DFT results

[r2SCAN+rVV10] a-Sn31.8O66.9Sb1.3 (remark: a learned potential made the glass; this method failed its lab check; its conductivities tend to be low): κAF(300 K) = 0.824 W m⁻¹ K⁻¹, coefficient of thermal diffusivity at 300 K = 0.334 mm²/s
[r2SCAN+rVV10] a-Sn-Ga-O (cation ratio Sn:Ga = 51:49) (remark: a learned potential made the glass; this method failed its lab check; its conductivities tend to be low): κAF(300 K) = 0.855 W m⁻¹ K⁻¹, coefficient of thermal diffusivity at 300 K = 0.337 mm²/s
[r2SCAN+rVV10] amorphous Zn50Ge26In13Sn11 oxide (remark: a learned potential made the glass; this method failed its lab check; its conductivities tend to be low): κAF(300 K) = 0.745 W m⁻¹ K⁻¹, coefficient of thermal diffusivity at 300 K = 0.292 mm²/s
[r2SCAN+rVV10] a-In-Ga-Sn-Zn-O (cation ratio In:Ga:Sn:Zn = 49:19:18:14) (remark: a learned potential made the glass; this method failed its lab check; its conductivities tend to be low): κAF(300 K) = 0.806 W m⁻¹ K⁻¹, coefficient of thermal diffusivity at 300 K = 0.319 mm²/s
[r2SCAN+rVV10] a-Te-Si-Ge (34 at.% Si and 26 at.% Ge, balance Te) (remark: a learned potential made the glass; this method failed its lab check; its conductivities tend to be low): κAF(300 K) = 0.162 W m⁻¹ K⁻¹, coefficient of thermal diffusivity at 300 K = 0.124 mm²/s
[r2SCAN+rVV10] a-Se-Sb-S-Ge (28 at.% Sb, 20 at.% S and 10 at.% Ge, balance Se) (remark: a learned potential made the glass; this method failed its lab check; its conductivities tend to be low): κAF(300 K) = 0.159 W m⁻¹ K⁻¹, coefficient of thermal diffusivity at 300 K = 0.121 mm²/s
[r2SCAN+rVV10] amorphous Si80Al20 oxynitride with 71% N (remark: a learned potential made the glass; this method failed its lab check; its conductivities tend to be low): κAF(300 K) = 1.34 W m⁻¹ K⁻¹, coefficient of thermal diffusivity at 300 K = 0.629 mm²/s
[r2SCAN+rVV10] a-Ti-Nb-Bi-Te-O (cation ratio Ti:Nb:Bi:Te = 40:11:8:41) (remark: a learned potential made the glass; this method failed its lab check; its conductivities tend to be low): κAF(300 K) = 0.667 W m⁻¹ K⁻¹, coefficient of thermal diffusivity at 300 K = 0.302 mm²/s
[r2SCAN+rVV10] amorphous Ge16Si11P6Se67 (remark: a learned potential made the glass; this method failed its lab check; its conductivities tend to be low): κAF(300 K) = 0.129 W m⁻¹ K⁻¹, coefficient of thermal diffusivity at 300 K = 0.106 mm²/s
[r2SCAN+rVV10] a-Al-Ti-Sc-O (cation ratio Al:Ti:Sc = 56:29:15) (remark: a learned potential made the glass; this method failed its lab check; its conductivities tend to be low): κAF(300 K) = 1.33 W m⁻¹ K⁻¹, coefficient of thermal diffusivity at 300 K = 0.523 mm²/s
[r2SCAN+rVV10] a-Se-Sb-Te (28 at.% Sb and 10 at.% Te, balance Se) (remark: a learned potential made the glass; this method failed its lab check; its conductivities tend to be low): κAF(300 K) = 0.162 W m⁻¹ K⁻¹, coefficient of thermal diffusivity at 300 K = 0.125 mm²/s
[r2SCAN+rVV10] a-S-In (15 at.% In, balance S) (remark: a learned potential made the glass; this method failed its lab check; its conductivities tend to be low): κAF(300 K) = 0.177 W m⁻¹ K⁻¹, coefficient of thermal diffusivity at 300 K = 0.126 mm²/s
[r2SCAN+rVV10] amorphous Ga17Sb15Te62Se6 (remark: a learned potential made the glass; this method failed its lab check; its conductivities tend to be low): κAF(300 K) = 0.143 W m⁻¹ K⁻¹, coefficient of thermal diffusivity at 300 K = 0.120 mm²/s
[r2SCAN+rVV10] an amorphous solid of 80.0% TeO2, 20.0% WO3 by moles (remark: a learned potential made the glass; this method failed its lab check; its conductivities tend to be low): κAF(300 K) = 0.502 W m⁻¹ K⁻¹, coefficient of thermal diffusivity at 300 K = 0.241 mm²/s
[r2SCAN+rVV10] a-Se-S-Ag (29 at.% S and 11 at.% Ag, balance Se) (remark: a learned potential made the glass; this method failed its lab check; its conductivities tend to be low): κAF(300 K) = 0.150 W m⁻¹ K⁻¹, coefficient of thermal diffusivity at 300 K = 0.104 mm²/s
[r2SCAN+rVV10] a-Al-W-O (cation ratio Al:W = 85:15) (remark: a learned potential made the glass; this method failed its lab check; its conductivities tend to be low): κAF(300 K) = 1.08 W m⁻¹ K⁻¹, coefficient of thermal diffusivity at 300 K = 0.463 mm²/s